Computed values

| formula | functional | remark | result |
|---|---|---|---|
| Pt3Sn(111) on Ta2O5(100) (B-type pentoxide structure) | r2SCAN+rVV10 with HSE06 band edges | - | electron barrier 1.09 eV |
| Gd3BiO3 (100) with a ThOSe (001) overlayer | r2SCAN+rVV10 | - | work of separation 0.840 J/m²; shortest distance across 2.92 Å; interface dipole 1.75 eV |
| P4/mbm Mo3B2(100) on C2/c BiO2(11-1) | r2SCAN+rVV10 | this method failed a lab check: work of separation | work of separation 4.91 J/m² |
| CdZnTe2 (112) [zincblende (110)] with a MgF2 (100) overlayer, fit 3 | r2SCAN+rVV10 | - | work of separation 0.374 J/m²; shortest distance across 2.24 Å; interface dipole 0.278 eV |
| Mg3P2O8 (011) with a NiSi (111) overlayer | r2SCAN+rVV10 | this method failed a lab check: work of separation | work of separation 0.633 J/m² |
| PtCoO2 (0001) with a Li (110) overlayer, fit 3 | r2SCAN+rVV10 | - | work of separation 5.13 J/m²; shortest distance across 1.91 Å; contact potential -4.58 eV |
| Cu (111) with a Ni2Si (101) overlayer, fit 3 | r2SCAN+rVV10 | - | work of separation 3.46 J/m²; shortest distance across 2.26 Å; contact potential -0.0340 eV |
| PbTe (110)/t-ZrO2 (101), fit 3 | r2SCAN+rVV10 with HSE06 band edges | - | valence offset (film less substrate) 3.38 eV; conduction offset (film less substrate) -1.93 eV |